First-principles data

ZnSiP (Cm) by HSE06 => calculated energy band gap 0.17 eV
K<sub>3</sub>GdCl<sub>6</sub> (R-3) by HSE06 => calculated energy band gap 6.60 eV
CaGaAlSe4 (P4/nbm) by HSE06 => calculated energy band gap 3.29 eV
CsPuCl<sub>6</sub> (C2/m) by r²SCAN+rVV10 => calculated energy band gap 1.17 eV